Relaxed structures from a DFT study of Mn substituting for Si at the coincidence interface of C54 TiSi2(001) with Ti-terminated TiN(111)

They can include metastable forms and reference structures, such as a clean host or a free molecule. Learned potentials proposed many of the starting structures, and made any amorphous part.

A slab (MnN57Si83Ti118, net moment 7.3 μB), relaxed in r2SCAN with the first 59 atoms held:
259
Lattice="11.873 4.1324 0 2.3153 12.3972 0 0 0 33.44" pbc="T T F"
N 5.993 2.881 12.629
N 10.833 10.036 12.637
N 9.554 12.662 12.638
N 11.152 15.067 12.637
N 1.489 0.721 12.671
N 3.136 3.07 12.661
N 10.489 5.062 12.72
N 7.623 5.269 12.656
N 4.684 5.479 12.679
N 1.853 5.725 12.714
N 12.097 7.457 12.729
N 9.222 7.666 12.7
N 6.315 7.886 12.724
N 3.45 8.088 12.681
N 7.937 10.29 12.687
N 5.061 10.464 12.736
N 2.166 10.709 12.698
N 12.441 12.46 12.67
N 6.671 12.865 12.661
Ti 6.109 4.567 13.722
Ti 10.93 11.698 13.731
Ti 4.564 2.109 13.843
Ti 7.717 6.919 13.849
Ti 9.324 9.356 13.83
Ti 5.141 12.143 13.834
Ti 1.655 2.391 13.873
Ti 8.968 4.285 13.901
Ti 3.227 4.673 13.916
Ti 4.81 7.104 13.888
Ti 1.941 7.447 13.91
Ti 12.232 9.164 13.885
Ti 3.497 9.743 13.884
Ti 8.077 11.992 13.892
Ti 2.341 12.381 13.874
Ti 12.467 14.15 13.855
Ti 9.672 14.332 13.866
Ti 10.572 6.721 13.986
Ti 6.492 9.552 13.988
Si 6.182 6.657 16.047
Si 10.833 9.557 16.049
Si 13.532 13.508 16.039
Si 8.488 13.602 16.032
Si 1.203 1.204 16.094
Si 3.486 2.709 16.054
Si 8.522 5.519 16.061
Si 8.543 10.79 16.062
Si 3.856 11.013 16.078
Si 10.798 15.091 16.07
Ti 6.071 3.892 16.218
Si 3.765 5.577 16.19
Si 1.316 6.602 16.196
Ti 10.915 12.4 16.217
Ti 1.279 3.96 16.28
Ti 10.782 3.991 16.3
Ti 3.899 8.213 16.301
Ti 8.494 8.15 16.286
Ti 6.212 12.269 16.264
Si 6.184 9.599 16.443
Si 10.831 6.714 16.457
Ti 4.488 2.155 6.504
Ti 1.608 2.373 6.511
Ti 8.991 4.333 6.507
Ti 6.106 4.551 6.503
Ti 3.222 4.767 6.507
Ti 10.603 6.722 6.513
Ti 7.722 6.941 6.51
Ti 4.84 7.161 6.512
Ti 1.958 7.377 6.51
Ti 12.215 9.114 6.511
Ti 9.335 9.328 6.511
Ti 6.455 9.548 6.514
Ti 3.575 9.77 6.515
Ti 10.95 11.723 6.502
Ti 8.069 11.939 6.505
Ti 5.189 12.158 6.512
Ti 2.312 12.38 6.511
Ti 12.569 14.12 6.505
Ti 9.687 14.336 6.499
N 2.988 1.429 7.669
N 7.487 3.607 7.662
N 4.602 3.824 7.663
N 1.723 4.041 7.671
N 11.983 5.781 7.675
N 9.105 5.998 7.674
N 6.219 6.217 7.67
N 3.337 6.436 7.67
N 10.717 8.386 7.674
N 7.835 8.604 7.674
N 4.955 8.823 7.676
N 2.077 9.044 7.673
N 12.332 10.782 7.669
N 9.449 10.995 7.667
N 6.569 11.213 7.671
N 3.691 11.435 7.677
N 11.066 13.393 7.661
N 8.183 13.608 7.662
N 12.685 15.787 7.67
Ti 1.488 0.704 8.904
Ti 5.984 2.88 8.884
Ti 3.102 3.097 8.897
Ti 10.485 5.057 8.91
Ti 7.602 5.276 8.893
Ti 4.717 5.49 8.892
Ti 1.841 5.707 8.904
Ti 12.099 7.447 8.909
Ti 9.216 7.665 8.908
Ti 6.334 7.882 8.91
Ti 3.455 8.1 8.91
Ti 10.832 10.054 8.895
Ti 7.947 10.27 8.903
Ti 5.069 10.488 8.909
Ti 2.19 10.711 8.903
Ti 12.447 12.45 8.89
Ti 9.564 12.664 8.885
Ti 6.682 12.879 8.895
Ti 11.183 15.062 8.893
N 4.486 2.15 10.164
N 1.604 2.374 10.187
N 8.989 4.336 10.173
N 6.1 4.553 10.16
N 3.214 4.766 10.177
N 10.604 6.72 10.19
N 7.723 6.94 10.186
N 4.831 7.161 10.185
N 1.955 7.378 10.178
N 12.216 9.111 10.184
N 9.331 9.321 10.183
N 6.448 9.542 10.195
N 3.571 9.765 10.191
N 10.947 11.72 10.165
N 8.058 11.936 10.171
N 5.184 12.152 10.183
N 12.565 14.125 10.172
N 9.678 14.332 10.156
N 14.18 16.515 10.19
Ti 7.493 3.609 11.426
Ti 4.593 3.826 11.432
Ti 6.208 6.224 11.443
Ti 12.336 10.777 11.444
Ti 9.438 10.984 11.431
Ti 11.062 13.397 11.429
Ti 8.186 13.605 11.437
Ti 2.983 1.428 11.451
Ti 1.724 4.044 11.482
Ti 11.985 5.788 11.489
Ti 9.107 5.997 11.475
Ti 3.337 6.426 11.472
Ti 10.722 8.378 11.473
Ti 7.82 8.6 11.484
Ti 4.952 8.828 11.498
Ti 2.057 9.044 11.457
Ti 6.563 11.204 11.478
Ti 3.681 11.435 11.461
Ti 12.684 15.79 11.473
Ti 4.928 1.939 18.239
Ti 12.069 14.342 18.235
Si 2.588 3.349 18.34
Si 7.366 3.339 18.293
Si 4.871 4.685 18.31
Ti 7.311 6.074 18.316
Si 2.54 8.795 18.34
Ti 9.693 10.21 18.314
Si 2.579 11.588 18.329
Si 12.118 11.603 18.306
Si 9.618 12.948 18.291
Si 4.854 12.961 18.309
Si 9.638 4.721 18.378
Ti 2.558 6.072 18.388
Ti 12.088 6.052 18.427
Si 4.994 7.459 18.404
Si 9.683 7.471 18.427
Si 7.316 8.816 18.42
Si 12.011 8.81 18.395
Ti 4.904 10.231 18.412
Si 7.356 11.567 18.368
Si 4.989 3.318 20.444
Si 12.001 12.968 20.435
Ti 9.647 14.342 20.45
Si 12.064 15.717 20.448
Si 0.167 0.516 20.521
Ti 2.576 1.938 20.488
Si 2.535 4.676 20.495
Si 7.27 4.663 20.459
Ti 4.933 6.051 20.497
Ti 9.694 6.061 20.519
Si 7.334 7.444 20.497
Si 2.592 7.466 20.495
Si 12.094 7.473 20.513
Si 4.902 8.809 20.506
Si 9.66 8.837 20.504
Ti 2.547 10.202 20.487
Ti 7.301 10.219 20.519
Ti 12.058 10.233 20.484
Si 4.956 11.632 20.519
Si 9.72 11.624 20.462
Si 7.23 12.962 20.461
Si 1.361 2.611 22.619
Si 6.1 2.619 22.595
Ti 3.759 4 22.613
Ti 8.516 4.004 22.586
Si 1.405 5.396 22.595
Si 6.165 5.375 22.608
Si 10.932 5.395 22.642
Si 3.716 6.759 22.621
Si 8.473 6.752 22.599
Ti 6.127 8.14 22.614
Ti 10.875 8.143 22.63
Si 3.771 9.524 22.619
Si 8.523 9.532 22.608
Si 6.064 10.892 22.648
Si 10.824 10.883 22.608
Ti 3.721 12.277 22.649
Ti 8.474 12.28 22.599
Ti 13.224 12.286 22.59
Si 10.877 13.66 22.574
Si 13.184 15.037 22.603
Si 6.125 13.676 22.654
Ti 1.365 4.019 24.73
Si 8.507 5.408 24.711
Si 1.349 6.749 24.71
Si 6.113 6.736 24.722
Ti 8.507 8.139 24.72
Si 3.717 10.857 24.749
Si 8.498 10.864 24.73
Si 8.469 13.661 24.731
Si 13.253 13.669 24.716
Si 10.81 15.015 24.706
Si 1.393 1.294 24.797
Si 3.685 2.67 24.808
Ti 6.121 4.007 24.792
Ti 10.896 3.998 24.804
Si 3.759 5.387 24.763
Si 10.822 6.759 24.768
Ti 3.751 8.147 24.787
Si 6.18 9.503 24.761
Si 10.942 9.514 24.788
Ti 6.089 12.255 24.841
Ti 10.852 12.281 24.753
Si 7.451 3.245 26.829
Si 9.512 4.735 26.824
Si 5.064 7.358 26.836
Si 2.411 8.928 26.848
Ti 4.979 10.184 26.847
Si 12.139 11.543 26.814
Ti 12.028 14.348 26.834
Ti 4.948 1.913 26.857
Si 4.66 4.604 26.907
Ti 7.28 6.028 26.861
Ti 11.916 5.984 26.905
Ti 2.561 6.185 26.873
Si 9.665 7.512 26.889
Si 7.324 8.753 26.9
Ti 9.738 10.198 26.886
Si 2.761 11.532 26.886
Si 7.47 11.463 26.854
Si 9.548 12.994 26.858
Si 4.764 13.165 26.949
Si 12.111 8.747 26.951
Mn 2.473 3.316 27.113

A slab (MnN57Si83Ti118, net moment 7.2 μB), relaxed in r2SCAN with the first 59 atoms held:
259
Lattice="11.873 4.1324 0 2.3153 12.3972 0 0 0 33.44" pbc="T T F"
N 5.993 2.881 12.629
N 10.833 10.036 12.637
N 9.554 12.662 12.638
N 11.152 15.067 12.637
N 1.489 0.721 12.671
N 3.136 3.07 12.661
N 10.489 5.062 12.72
N 7.623 5.269 12.656
N 4.684 5.479 12.679
N 1.853 5.725 12.714
N 12.097 7.457 12.729
N 9.222 7.666 12.7
N 6.315 7.886 12.724
N 3.45 8.088 12.681
N 7.937 10.29 12.687
N 5.061 10.464 12.736
N 2.166 10.709 12.698
N 12.441 12.46 12.67
N 6.671 12.865 12.661
Ti 6.109 4.567 13.722
Ti 10.93 11.698 13.731
Ti 4.564 2.109 13.843
Ti 7.717 6.919 13.849
Ti 9.324 9.356 13.83
Ti 5.141 12.143 13.834
Ti 1.655 2.391 13.873
Ti 8.968 4.285 13.901
Ti 3.227 4.673 13.916
Ti 4.81 7.104 13.888
Ti 1.941 7.447 13.91
Ti 12.232 9.164 13.885
Ti 3.497 9.743 13.884
Ti 8.077 11.992 13.892
Ti 2.341 12.381 13.874
Ti 12.467 14.15 13.855
Ti 9.672 14.332 13.866
Ti 10.572 6.721 13.986
Ti 6.492 9.552 13.988
Si 6.182 6.657 16.047
Si 10.833 9.557 16.049
Si 13.532 13.508 16.039
Si 8.488 13.602 16.032
Si 1.203 1.204 16.094
Si 3.486 2.709 16.054
Si 8.522 5.519 16.061
Si 8.543 10.79 16.062
Si 3.856 11.013 16.078
Si 10.798 15.091 16.07
Ti 6.071 3.892 16.218
Si 3.765 5.577 16.19
Si 1.316 6.602 16.196
Ti 10.915 12.4 16.217
Ti 1.279 3.96 16.28
Ti 10.782 3.991 16.3
Ti 3.899 8.213 16.301
Ti 8.494 8.15 16.286
Ti 6.212 12.269 16.264
Si 6.184 9.599 16.443
Si 10.831 6.714 16.457
Ti 4.488 2.155 6.504
Ti 1.608 2.373 6.511
Ti 8.991 4.333 6.507
Ti 6.106 4.551 6.503
Ti 3.222 4.767 6.507
Ti 10.603 6.722 6.513
Ti 7.722 6.941 6.51
Ti 4.84 7.161 6.512
Ti 1.958 7.377 6.51
Ti 12.215 9.114 6.511
Ti 9.335 9.328 6.511
Ti 6.455 9.548 6.514
Ti 3.575 9.77 6.515
Ti 10.95 11.723 6.502
Ti 8.069 11.939 6.505
Ti 5.189 12.158 6.512
Ti 2.312 12.38 6.511
Ti 12.569 14.12 6.505
Ti 9.687 14.336 6.499
N 2.988 1.429 7.669
N 7.487 3.607 7.662
N 4.602 3.824 7.663
N 1.723 4.041 7.671
N 11.983 5.781 7.675
N 9.105 5.998 7.674
N 6.219 6.217 7.67
N 3.337 6.436 7.67
N 10.717 8.386 7.674
N 7.835 8.604 7.674
N 4.955 8.823 7.676
N 2.077 9.044 7.672
N 12.332 10.782 7.669
N 9.449 10.995 7.667
N 6.569 11.213 7.671
N 3.691 11.435 7.677
N 11.066 13.393 7.661
N 8.183 13.608 7.662
N 12.685 15.787 7.67
Ti 1.488 0.704 8.904
Ti 5.984 2.88 8.884
Ti 3.102 3.097 8.897
Ti 10.485 5.057 8.91
Ti 7.602 5.276 8.893
Ti 4.717 5.49 8.892
Ti 1.841 5.707 8.904
Ti 12.099 7.447 8.909
Ti 9.216 7.665 8.908
Ti 6.334 7.882 8.91
Ti 3.455 8.1 8.91
Ti 10.832 10.054 8.895
Ti 7.947 10.27 8.903
Ti 5.069 10.488 8.909
Ti 2.19 10.711 8.903
Ti 12.447 12.45 8.89
Ti 9.564 12.664 8.885
Ti 6.682 12.879 8.895
Ti 11.183 15.062 8.893
N 4.486 2.15 10.164
N 1.604 2.374 10.187
N 8.989 4.336 10.173
N 6.1 4.553 10.16
N 3.214 4.766 10.177
N 10.604 6.72 10.19
N 7.723 6.94 10.186
N 4.831 7.161 10.185
N 1.955 7.378 10.178
N 12.216 9.111 10.184
N 9.33 9.321 10.183
N 6.448 9.542 10.194
N 3.571 9.765 10.191
N 10.947 11.72 10.165
N 8.058 11.936 10.171
N 5.184 12.152 10.183
N 12.565 14.125 10.172
N 9.678 14.332 10.156
N 14.18 16.515 10.19
Ti 7.493 3.609 11.425
Ti 4.593 3.826 11.432
Ti 6.208 6.224 11.443
Ti 12.336 10.777 11.444
Ti 9.438 10.984 11.431
Ti 11.062 13.397 11.428
Ti 8.186 13.605 11.437
Ti 2.983 1.427 11.451
Ti 1.724 4.044 11.482
Ti 11.985 5.787 11.489
Ti 9.107 5.997 11.475
Ti 3.337 6.426 11.472
Ti 10.722 8.378 11.472
Ti 7.82 8.6 11.484
Ti 4.952 8.828 11.498
Ti 2.057 9.044 11.457
Ti 6.563 11.204 11.478
Ti 3.681 11.436 11.461
Ti 12.684 15.79 11.473
Ti 4.929 1.938 18.236
Ti 12.067 14.341 18.234
Si 7.366 3.343 18.292
Si 2.591 3.354 18.334
Si 4.875 4.687 18.309
Ti 7.314 6.078 18.321
Si 2.537 8.793 18.335
Ti 9.692 10.208 18.317
Si 2.576 11.587 18.322
Si 12.118 11.6 18.308
Si 9.619 12.945 18.291
Si 4.857 12.958 18.305
Si 9.642 4.726 18.379
Ti 2.56 6.074 18.385
Ti 12.092 6.056 18.424
Si 4.995 7.459 18.408
Si 9.689 7.479 18.433
Si 7.313 8.813 18.426
Si 12.009 8.816 18.395
Ti 4.899 10.227 18.41
Si 7.353 11.555 18.365
Si 4.992 3.317 20.433
Si 7.244 12.956 20.445
Si 12.002 12.966 20.433
Ti 9.653 14.34 20.444
Si 12.062 15.717 20.439
Si 0.169 0.516 20.505
Ti 2.569 1.945 20.473
Si 2.53 4.682 20.49
Si 7.271 4.666 20.463
Ti 4.934 6.051 20.498
Ti 9.683 6.07 20.524
Si 7.338 7.449 20.522
Si 2.591 7.467 20.492
Si 12.089 7.477 20.513
Si 4.906 8.806 20.515
Si 9.643 8.843 20.526
Ti 2.556 10.198 20.475
Ti 7.311 10.212 20.528
Ti 12.055 10.232 20.494
Si 4.961 11.628 20.507
Si 9.721 11.622 20.468
Si 1.363 2.615 22.626
Si 6.116 2.621 22.588
Ti 3.77 4.011 22.589
Ti 8.529 4.008 22.584
Si 1.405 5.389 22.602
Si 6.182 5.392 22.602
Si 10.934 5.4 22.601
Si 3.715 6.774 22.614
Ti 6.123 8.145 22.644
Ti 10.876 8.148 22.633
Si 3.763 9.528 22.636
Si 6.063 10.879 22.623
Si 10.809 10.891 22.614
Ti 3.72 12.273 22.632
Ti 8.462 12.272 22.604
Ti 13.22 12.275 22.59
Si 10.872 13.646 22.584
Si 6.127 13.661 22.582
Si 13.187 15.016 22.565
Si 8.474 6.761 22.657
Si 8.521 9.546 22.686
Si 3.749 2.613 24.705
Ti 10.907 4.002 24.702
Si 3.781 5.401 24.719
Si 8.578 5.361 24.747
Si 6.117 6.722 24.741
Si 10.901 6.721 24.743
Si 1.343 6.756 24.715
Ti 6.08 12.286 24.729
Si 8.481 13.659 24.749
Si 13.221 13.678 24.699
Si 10.819 15.007 24.699
Si 1.468 1.245 24.792
Ti 1.379 4.016 24.774
Ti 6.148 4.014 24.764
Ti 3.738 8.132 24.808
Si 10.864 9.535 24.753
Si 6.111 9.558 24.798
Si 3.666 10.892 24.765
Si 8.402 10.947 24.818
Ti 10.842 12.282 24.789
Ti 8.491 8.119 24.855
Si 7.458 3.248 26.819
Si 2.688 3.268 26.811
Si 4.834 4.793 26.848
Ti 2.563 6.085 26.834
Ti 7.387 6.053 26.838
Si 2.341 8.88 26.819
Si 12.165 11.511 26.837
Ti 11.98 14.291 26.843
Ti 4.973 2.053 26.867
Si 9.732 4.61 26.89
Ti 12.143 6.059 26.891
Si 9.875 7.32 26.864
Si 5.168 7.395 26.883
Si 11.939 8.87 26.877
Ti 4.752 10.117 26.9
Ti 9.655 10.179 26.869
Si 2.489 11.641 26.884
Si 9.372 12.864 26.892
Si 7.155 9.035 26.953
Si 4.959 12.882 26.955
Mn 7.183 11.581 27.116

A slab (MnN57Si83Ti118, net moment 7.2 μB), relaxed in r2SCAN with the first 59 atoms held:
259
Lattice="11.873 4.1324 0 2.3153 12.3972 0 0 0 33.44" pbc="T T F"
N 5.993 2.881 12.629
N 10.833 10.036 12.637
N 9.554 12.662 12.638
N 11.152 15.067 12.637
N 1.489 0.721 12.671
N 3.136 3.07 12.661
N 10.489 5.062 12.72
N 7.623 5.269 12.656
N 4.684 5.479 12.679
N 1.853 5.725 12.714
N 12.097 7.457 12.729
N 9.222 7.666 12.7
N 6.315 7.886 12.724
N 3.45 8.088 12.681
N 7.937 10.29 12.687
N 5.061 10.464 12.736
N 2.166 10.709 12.698
N 12.441 12.46 12.67
N 6.671 12.865 12.661
Ti 6.109 4.567 13.722
Ti 10.93 11.698 13.731
Ti 4.564 2.109 13.843
Ti 7.717 6.919 13.849
Ti 9.324 9.356 13.83
Ti 5.141 12.143 13.834
Ti 1.655 2.391 13.873
Ti 8.968 4.285 13.901
Ti 3.227 4.673 13.916
Ti 4.81 7.104 13.888
Ti 1.941 7.447 13.91
Ti 12.232 9.164 13.885
Ti 3.497 9.743 13.884
Ti 8.077 11.992 13.892
Ti 2.341 12.381 13.874
Ti 12.467 14.15 13.855
Ti 9.672 14.332 13.866
Ti 10.572 6.721 13.986
Ti 6.492 9.552 13.988
Si 6.182 6.657 16.047
Si 10.833 9.557 16.049
Si 13.532 13.508 16.039
Si 8.488 13.602 16.032
Si 1.203 1.204 16.094
Si 3.486 2.709 16.054
Si 8.522 5.519 16.061
Si 8.543 10.79 16.062
Si 3.856 11.013 16.078
Si 10.798 15.091 16.07
Ti 6.071 3.892 16.218
Si 3.765 5.577 16.19
Si 1.316 6.602 16.196
Ti 10.915 12.4 16.217
Ti 1.279 3.96 16.28
Ti 10.782 3.991 16.3
Ti 3.899 8.213 16.301
Ti 8.494 8.15 16.286
Ti 6.212 12.269 16.264
Si 6.184 9.599 16.443
Si 10.831 6.714 16.457
Ti 4.488 2.155 6.504
Ti 1.608 2.373 6.511
Ti 8.99 4.333 6.507
Ti 6.106 4.551 6.503
Ti 3.222 4.767 6.507
Ti 10.603 6.722 6.513
Ti 7.722 6.941 6.51
Ti 4.84 7.161 6.512
Ti 1.958 7.377 6.51
Ti 12.215 9.114 6.511
Ti 9.335 9.328 6.511
Ti 6.455 9.548 6.514
Ti 3.575 9.77 6.515
Ti 10.95 11.723 6.502
Ti 8.069 11.939 6.505
Ti 5.189 12.158 6.512
Ti 2.312 12.38 6.511
Ti 12.569 14.12 6.505
Ti 9.687 14.336 6.499
N 2.988 1.429 7.669
N 7.487 3.607 7.662
N 4.602 3.824 7.663
N 1.723 4.041 7.671
N 11.983 5.781 7.675
N 9.105 5.998 7.674
N 6.219 6.217 7.67
N 3.337 6.436 7.67
N 10.717 8.386 7.674
N 7.835 8.604 7.674
N 4.955 8.823 7.676
N 2.077 9.044 7.672
N 12.332 10.782 7.669
N 9.449 10.995 7.667
N 6.569 11.213 7.671
N 3.691 11.435 7.677
N 11.066 13.393 7.661
N 8.183 13.608 7.662
N 12.685 15.787 7.67
Ti 1.488 0.704 8.904
Ti 5.984 2.88 8.884
Ti 3.102 3.097 8.897
Ti 10.485 5.057 8.91
Ti 7.602 5.276 8.893
Ti 4.717 5.49 8.892
Ti 1.841 5.707 8.904
Ti 12.099 7.447 8.909
Ti 9.216 7.665 8.908
Ti 6.334 7.882 8.91
Ti 3.455 8.1 8.91
Ti 10.832 10.054 8.895
Ti 7.947 10.27 8.903
Ti 5.069 10.488 8.909
Ti 2.19 10.711 8.903
Ti 12.447 12.45 8.89
Ti 9.564 12.664 8.885
Ti 6.682 12.879 8.895
Ti 11.183 15.062 8.893
N 4.486 2.15 10.164
N 1.604 2.374 10.188
N 8.989 4.336 10.173
N 6.1 4.553 10.16
N 3.214 4.766 10.177
N 10.604 6.72 10.19
N 7.723 6.94 10.186
N 4.831 7.161 10.185
N 1.955 7.378 10.178
N 12.216 9.111 10.184
N 9.33 9.321 10.183
N 6.448 9.542 10.194
N 3.571 9.765 10.191
N 10.947 11.72 10.165
N 8.058 11.936 10.171
N 5.184 12.152 10.183
N 12.565 14.125 10.173
N 9.678 14.332 10.156
N 14.18 16.515 10.19
Ti 7.493 3.609 11.425
Ti 4.593 3.826 11.432
Ti 6.208 6.224 11.443
Ti 12.336 10.777 11.444
Ti 9.438 10.984 11.431
Ti 11.062 13.397 11.428
Ti 8.186 13.605 11.437
Ti 2.983 1.427 11.451
Ti 1.724 4.044 11.482
Ti 11.985 5.787 11.489
Ti 9.107 5.997 11.475
Ti 3.337 6.426 11.472
Ti 10.722 8.378 11.473
Ti 7.82 8.6 11.484
Ti 4.952 8.828 11.498
Ti 2.057 9.044 11.457
Ti 6.563 11.204 11.478
Ti 3.681 11.436 11.461
Ti 12.684 15.79 11.473
Ti 4.93 1.941 18.232
Ti 12.068 14.344 18.238
Si 7.368 3.344 18.294
Si 2.592 3.356 18.333
Si 4.875 4.69 18.308
Ti 7.313 6.075 18.322
Si 2.539 8.794 18.336
Ti 9.691 10.206 18.316
Si 2.576 11.591 18.326
Si 12.118 11.603 18.309
Si 9.621 12.947 18.289
Si 4.857 12.961 18.301
Si 9.642 4.725 18.387
Ti 2.558 6.074 18.385
Ti 12.093 6.056 18.426
Si 4.996 7.458 18.407
Si 9.687 7.471 18.433
Si 7.311 8.806 18.426
Si 12.01 8.815 18.397
Ti 4.9 10.227 18.408
Si 7.353 11.554 18.357
Si 4.993 3.319 20.428
Si 7.244 12.959 20.431
Si 12.002 12.967 20.438
Ti 9.655 14.34 20.444
Si 0.161 0.522 20.515
Ti 2.566 1.948 20.469
Si 2.533 4.681 20.491
Si 7.276 4.664 20.474
Ti 4.942 6.05 20.5
Ti 9.684 6.072 20.536
Si 7.351 7.443 20.525
Si 2.593 7.467 20.491
Si 12.089 7.479 20.517
Si 4.905 8.808 20.511
Si 9.655 8.837 20.522
Ti 2.552 10.201 20.479
Ti 7.312 10.214 20.516
Ti 12.063 10.231 20.492
Si 4.952 11.634 20.497
Si 9.724 11.62 20.457
Si 12.063 15.721 20.453
Si 1.36 2.62 22.635
Si 6.122 2.636 22.584
Ti 3.776 4.008 22.59
Ti 8.532 4.011 22.609
Si 1.407 5.377 22.612
Si 6.186 5.392 22.619
Si 10.931 5.403 22.628
Si 3.716 6.762 22.605
Ti 6.118 8.135 22.633
Ti 10.872 8.138 22.644
Si 3.759 9.534 22.629
Si 6.061 10.882 22.596
Si 10.813 10.891 22.598
Ti 3.72 12.273 22.632
Ti 8.466 12.275 22.578
Ti 13.226 12.272 22.589
Si 6.126 13.664 22.56
Si 10.878 13.661 22.589
Si 13.186 15.019 22.586
Si 8.472 6.738 22.688
Si 8.519 9.522 22.654
Si 3.773 2.603 24.697
Ti 10.913 3.997 24.732
Si 3.779 5.393 24.715
Si 1.34 6.749 24.719
Si 6.094 9.561 24.742
Si 10.877 9.561 24.739
Si 8.416 10.922 24.743
Ti 6.087 12.28 24.7
Si 8.493 13.673 24.697
Si 13.243 13.668 24.706
Si 1.455 1.259 24.765
Ti 1.384 4.018 24.806
Ti 6.153 4 24.79
Si 8.591 5.337 24.821
Si 6.131 6.748 24.755
Si 10.885 6.725 24.799
Ti 3.744 8.134 24.777
Si 3.653 10.906 24.793
Ti 10.847 12.268 24.764
Si 10.828 15.02 24.752
Ti 8.503 8.165 24.854
Ti 5.015 1.99 26.842
Si 2.783 3.271 26.818
Si 4.832 4.771 26.837
Ti 2.56 6.065 26.834
Si 2.432 8.884 26.812
Ti 9.606 10.228 26.835
Si 12.162 11.488 26.849
Si 9.535 13.033 26.817
Si 7.622 3.421 26.894
Ti 7.34 6.105 26.873
Ti 12.243 6.167 26.902
Si 5.057 7.415 26.878
Si 11.825 8.889 26.881
Si 7.12 8.965 26.863
Ti 4.852 10.225 26.89
Si 7.265 11.671 26.885
Si 4.947 12.907 26.881
Ti 12.021 14.229 26.868
Si 9.84 7.25 26.952
Si 2.478 11.666 26.957
Mn 9.812 4.703 27.118
